otherwise H-covered Si(001) with a (2×1) reconstruction, reaction PH3(g) → PH2* + H* (dissociative adsorption) at neighbouring atoms of two dimers in one row (bare Si and bare Si), 2.36 nm² surface cell; RPBE//r2SCAN+rVV10 (remark: r2SCAN+rVV10 missed its lab check on barriers); activation energy from the adsorbed state 0.07 eV; ΔE‡ measured from the infinitely separated reactants -0.54 eV; backward reaction barrier 1.61 eV
amorphous SiO2 with 4.1 OH per nm², reaction O-H* + Ir(acac)3 → O-Ir(acac)2* + Hacac (Ir(acac)3 = tris(acetylacetonato)iridium) at a full inhibitor layer of (dimethylamino)trimethylsilane (bound by SiMe3(NMe2) + H* → SiC3H9* + C2H7N; 2.8 per nm²), 1.45 nm² cell; HSE06-D3(BJ)//r2SCAN+rVV10 (remark: not checked against measurements; crowded by its periodic images; from a constrained structure, not a true saddle; one patch of a glass that a learned potential made; the slab has a lower form); activation barrier from the adsorbed state 4.98 eV